Calculated properties

La4Hg3Ga (space group R-3m) by vdW-DF3-opt2 => density of states within about 0.2 eV of the Fermi level 1.389 states/eV per atom
hexagonal Mo2BP (space group #194) by HSE => density of states within about 0.2 eV of the Fermi level 0.435 states/eV per atom, shear modulus (Hill average) 143.5 GPa, Young's modulus (Hill average) 364.6 GPa, elastic constant C11 395.0 GPa, elastic constant C12 146.7 GPa, elastic constant C13 224.8 GPa
CaCuAgSi2 (space group I-4m2) by AM05 => density of states within about 0.2 eV of the Fermi level 0.288 states/eV per atom
tetragonal Rh2AgZn3 (space group #123) by GGA-PBEsol => density of states within about 0.2 eV of the Fermi level 0.246 states/eV per atom, shear modulus (Hill average) 65.24 GPa, Young's modulus (Hill average) 172.5 GPa, elastic constant C11 206.7 GPa, elastic constant C12 147.5 GPa, elastic constant C13 130.4 GPa
cubic TaNi5 (space group #216), uniaxial [111] strain of +2.4% by optB88-vdW => density of states within about 0.2 eV of the Fermi level 0.749 states/eV per atom
orthorhombic Y4SbS3 (space group #65) by GGA-PBEsol => density of states within about 0.2 eV of the Fermi level 0.375 states/eV per atom, shear modulus (Hill average) 50.36 GPa, Young's modulus (Hill average) 127.3 GPa, Poisson's ratio (Hill average) 0.264, longitudinal speed of sound in a polycrystal 5.436 km/s, transverse speed of sound in a polycrystal 3.079 km/s
Nb2VMo (space group Fm-3m) by GGA-PBEsol => density of states within about 0.2 eV of the Fermi level 1.226 states/eV per atom, mean Fermi velocity 4.981 10⁵ m/s, Drude plasma energy (mean over directions) 8.102 eV, resistivity times mean free path, ρλ (mean over directions) 4.652 10⁻¹⁶ Ω m²
tetragonal Ag2Zn (space group #139), under biaxial strain of +2.4% in the (100) plane by LAK => density of states within about 0.2 eV of the Fermi level 0.272 states/eV per atom, mean Fermi velocity 12.06 10⁵ m/s
WRu3Al2 (space group P4/mmm), +2% biaxial strain in the (100) plane by r²SCAN => density of states within about 0.2 eV of the Fermi level 0.482 states/eV per atom, mean in-plane stress, positive in tension 7.522 GPa
rhombohedral InB4P3As2 (space group #160), at a pressure of 1.5 GPa by r²SCAN => density of states within about 0.2 eV of the Fermi level 0.148 states/eV per atom
trigonal Zr2VC3 (space group #164), constrained to the Ta2VC3 lattice by mBEEF => density of states within about 0.2 eV of the Fermi level 0.347 states/eV per atom
orthorhombic TaRh (space group #51), constrained to the MoRh lattice by PBEsol+SOC => density of states within about 0.2 eV of the Fermi level 0.869 states/eV per atom, mean Fermi velocity 4.297 10⁵ m/s